DFT results

According to HISS, Fe incorporated on the Hf sublattice in monoclinic hafnium dioxide in P2₁/c, monoclinic (total magnetic moment 4 μB for q = 0 and 5 μB for q = -1) (remark: the spin is unsure; such values missed their lab check) has a vertical emission energy if radiative (electron capture at charge 0) of 4.44 eV. According to HSE06, Ti incorporated on the Si sublattice adjacent to a C vacancy in 4H-carborundum (at the h site of C and the k site of Si, spin moment 0 μB in charge state 0 and 1 μB in charge state -1) (remark: the spin is unsure; a lower electronic state was found; such energies were too low in their lab check) has a vertical emission energy if radiative (electron capture at charge 0) of 0.76 eV, a vertical photoionization energy (electron release from charge -1) of 1.69 eV, a vertical emission energy if radiative (hole capture at charge -1) of 1.45 eV and a vertical photoionization energy (hole release from charge 0) of 2.38 eV. According to r2SCAN, substitutional Ni in diamond cubic elemental silicon (total magnetic moment 0 μB for q = 0 and 1 μB for q = -1) (remark: the spin is unsure; such energies were too low in their lab check) has a vertical emission energy if radiative (electron capture at charge 0) of 0.18 eV, a vertical photoionization energy (electron release from charge -1) of 0.40 eV, a vertical emission energy if radiative (hole capture at charge -1) of 0.37 eV and a vertical photoionization energy (hole release from charge 0) of 0.59 eV.